Compound & Case & Functional & Remark & Reaction energy for uptake of the ligand [eV] \\
\hline
fluorinated α-Al2O3(0001), with 15.3 F per nm² & reaction Al(SCH3)2* + F* + CH3SH(g) → Al(SCH3)3* + HF(g) at a top Al atom (originally bonded to 3 O and 3 F), 1.37 nm² cell & r2SCAN+rVV10 & not checked against measurements; a state may be metastable & 2.03 \\
F-terminated m-HfO$_2$($\bar{1}$11) (18.3 F nm⁻²) & reaction Hf(acac)3* + F* + Hacac(g) → Hf(acac)4* + HF(g) at a top Hf atom (originally bonded to 6 F; already out on the surface, 6.3 Å from its lattice site), with surface reconstruction, 1.31 nm² surface cell & r2SCAN+rVV10 & not checked against measurements; a state may be metastable; crowded by its periodic images; the surface has many rebuilt forms, and lower ones may exist; the surface is metastable, as it has a lower form & 0.69 \\